| Formula | Symmetry | Theory | Electron band mass [m0] |
|---|---|---|---|
| cubic Rb2MnF6 | - | r²SCAN+U | 4.70 |
| Cs5RbCl6 | C2/m, monoclinic | r²SCAN+rVV10 | 0.42 |
| Y2ScN3 | P-3m1, trigonal | r2SCAN meta-GGA | 0.23 |
| Na10CaSi12 | I-43m | r2SCAN meta-GGA | 0.64 |
| Y7FeI12 | R-3, rhombohedral | r²SCAN+rVV10 | 2.00 |
| K2ReCl5F | I4mm, tetragonal | r²SCAN+rVV10 | 14.00 |
| Rb3NaAu2Bi2 | Pm, monoclinic | r²SCAN+rVV10 | 0.31 |
| Cs2KPaSe4 | P2/m | r²SCAN+rVV10 | 7.30 |
| BaGe2S5 | Fd-3m | r²SCAN+rVV10 | 1.20 |
| FrFeCr2O8 | P-3, trigonal | r²SCAN+U | 3.00 |
| CoTiI6 | C2/m, monoclinic | r²SCAN+U+rVV10 | 5.10 |
| Cs2RbAlCl6 | Fm-3m, cubic | r²SCAN+rVV10 | 0.42 |
| C16H12BrNO5S | P-1, triclinic | r²SCAN+rVV10 | 12.00 |
| Ag2GeSiSe4 | Pmn21, orthorhombic | r²SCAN+rVV10 | 0.54 |
| Cr5Al | Cmmm, orthorhombic | r2SCAN meta-GGA | 0.86 |
| InCmBr6 | C2 | r²SCAN+rVV10 | 0.89 |